DFT results

We ran SevenNet-0 (machine-learned potential) on HfSTe [F-43m] and found that its bulk modulus K is 29 GPa.

When Ti4CrN4 [I4/m] (+1.2% equibiaxial strain in (001)) is calculated with r2SCAN meta-GGA, the out-of-plane strain ε⊥ for the (001) orientation is -0.678 %.